First-principles data

According to MS-B86bl, neutral He at an interstitial site in NaO (sodium peroxide) in P63/mmc (O-rich case, periodic cell with 32 atoms) (remark: doubtful: it includes the strain energy of another functional's geometry) has a formation energy of 0.98 eV.

According to HSE06, ordered HfNiSi1.25Ge0.75 in Cm has a heat of formation of -0.58 eV atom⁻¹.

According to HLE16, the (010) arsenopyrite-type FeAsSe surface (11.6 Å thick film) (remark: doubtful: the gap is so narrow that the bands may be crossed or inverted) has a calculated smallest direct gap of 0.139 eV. In the lab, bulk FeAsSe (arsenopyrite type, P21/c) shows a band gap of 0.6 eV (ceramic, thermal gap, from data at 600-900 K, resistivity versus temperature).

According to HISS, La2Pd4As3Te in P-4m2 has a mean density of states in a window of roughly ±0.4 eV centred on EF of 0.363 states/eV per atom.

At the r2SCAN+SOC level, a neutral Zr-on-Hf antisite defect (site 2 of 2) in Hf4ZrTiN6 in P3 (simulation box of 36 atoms) shows a mean density of states in a window of roughly ±0.4 eV centred on EF of 0.267 states/eV per atom.

At the HSE06 level, a thin film exposing the (100) face of Ag5Al3 (t_film ≈ 9 Å, surface ∥ parent {103}_tet, Pd replacing the outermost Ag) (remark: doubtful) shows a mean density of states in a window of roughly ±0.2 eV centred on EF of 0.282 states/eV per atom.

At the HSE06 level, YZn2Al2 in Fmmm shows a calculated band gap of 0.00 eV.

According to r2SCAN, a thin film exposing the (110) face of WCu4Al3 (around 8 angstroms thick, outermost aluminum swapped out for platinum) has a mean density of states in a window of roughly ±0.2 eV centred on EF of 0.453 states/eV per atom.